With DFT (r2SCAN), we obtain for LiCa2InSi2 (Pnma, #62) a net magnetic moment μ of 0.00 μB/atom.
Calculations on Ag2CuSeBr2 (Imm2, #44) with DFT (r2SCAN) yield a bulk modulus of 36 GPa.
With r²SCAN+rVV10, we obtain for LiCuAl2Se4 (P2221, #17) an enthalpy of formation of -0.99 eV atom⁻¹.
Calculations on the (104) NiPd3Be4 surface (P4/mmm, #123) (NM calculation) with DFT (r2SCAN) yield a γ_surf of 1.98 J m-2.